Computed values

tetragonal VSn (space group I4/mmm) by GGA-PBEsol -> intrinsic resistivity at 300 K 43 μΩ-cm
cubic ZrAgPdAl (space group F-43m) by GGA-PBEsol -> intrinsic resistivity at 300 K 59 μΩ-cm